Compound & Space group & Functional & Result \\
\hline
ZrTa3Si2 & Fmm2 & DFT (r2SCAN) & 11 component of the elastic stiffness tensor in Voigt notation 338 GPa; 12 component of the elastic stiffness tensor in Voigt notation 131 GPa; 13 component of the elastic stiffness tensor in Voigt notation 120 GPa; 22 component of the elastic stiffness tensor in Voigt notation 369 GPa; 23 component of the elastic stiffness tensor in Voigt notation 108 GPa; 33 component of the elastic stiffness tensor in Voigt notation 372 GPa \\
CsCl-type OsAl & - & DFT (r2SCAN) & L* 84; a* 11; CIE 1976 b* coordinate 58; C* (CIELAB color) 59 \\
HfZrSbP & #186 & DFT (r2SCAN) & density of states at the Fermi level with spin-orbit coupling 0.22 per eV per atom \\
CsAgTc$_2$O$_8$ & #12 & r2SCAN + spin-orbit coupling & hole-band spin splitting 0.00 meV; valence-band spin-splitting constant 0.00 eV Å; conduction-band spin splitting Δ$_c$ 0.00 meV; conduction-band spin-splitting constant α 0.00 eV Å \\
Na$_2$SrP$_2$S$_6$·8H$_2$O & #15 & r2SCAN+rVV10 & average Bader charge of Na 0.89 e; average Bader charge of Sr 1.70 e; average Bader charge of H 0.59 e; average Bader charge of P 1.38 e; average Bader charge of O -1.26 e; average Bader charge of S -0.94 e \\
Tl3Cu2PdBr8 & P-3m1 & r2SCAN+U+rVV10 & mean atomic volume 29.2 Å³/atom \\
Ca$_4$InGa$_3$ & #25 & DFT (r2SCAN) & abs. cross section per particle volume (small sphere in water, 400–700 nm) 27 μm²/μm³; abs. cross section per particle volume (small sphere in water, 700–1350 nm) 4.0 μm²/μm³ \\
Sr2PtGa3Al4 & P-4m2 & DFT (r2SCAN) & 11 component of the elastic stiffness tensor in Voigt notation 111 GPa; 12 component of the elastic stiffness tensor in Voigt notation 36.3 GPa; 13 component of the elastic stiffness tensor in Voigt notation 51.2 GPa; 33 component of the elastic stiffness tensor in Voigt notation 121 GPa; 66 component of the elastic stiffness tensor in Voigt notation 35.7 GPa \\